First-principles data

| formula | symmetry | case | functional | remark | isotropic HFCC of ²⁹Si [MHz] | ²⁹Si anisotropic hyperfine parameter b (with A∥ = a + 2b) [MHz] |
|---|---|---|---|---|---|---|
| elemental silicon (Si) | - | substitutional arsenic next to interstitial carbon (As$_\text{Si}$–C$_\text{i}$), charge 0, spin 1/2, about Cs symmetry, nucleus: Si with 3 Si at 2.31 to 2.37 Å and 1 As at 2.34 Å, 3.36 Å from the atom with the most spin, mean of 2 alike | DD-PBE0 on HSE06 geometries | sensitive to the k-mesh; the isotropic part lacks core polarization | -34.2 | -5.24 |
| 4H-SiC | P63mc | C on Si's site next to interstitial H, 4H polytype, charge 0, spin 1/2, on the hexagonal site of Si, about Cs symmetry, nucleus: Si with 4 C at 1.88 to 1.90 Å, 2.62 Å from the atom with the most spin, mean of 2 alike | PBEsol on HSE06 geometries | the isotropic part lacks core polarization | -59.3 | -3.13 |